First-principles data

Cs2SnGeBr6 (space group Fm-3m); r²SCAN+rVV10; Bader volume averaged over Cs sites 41.3 Å^3; Bader volume averaged over Sn sites 21.6 Å^3; Bader volume averaged over Ge sites 16.8 Å^3; Bader volume averaged over Br sites 39.2 Å^3
Y2NbRu5B2 (space group P4/mbm); DFT (r2SCAN); average QTAIM charge of Y 1.62 e; average QTAIM charge of Nb 1.10 e; average QTAIM charge of Ru -0.72 e; average QTAIM charge of B -0.38 e
orthorhombic InAsSe (space group Pnma); r²SCAN+rVV10 shifted to the HSE06 gap; theoretical absorption onset relative to the band gap 0.06 eV; energy at which direct absorption first reaches 10 per micrometre 2.39 eV; α at 589 nm (direct transitions only) 7.4 per μm; limiting efficiency of a 0.5-micrometre-thick solar cell based on the direct absorption spectrum 30.1 %
La2MnAlS6 (space group P21/c); DFT (r2SCAN); magnetic moment 0.00 μ_B/atom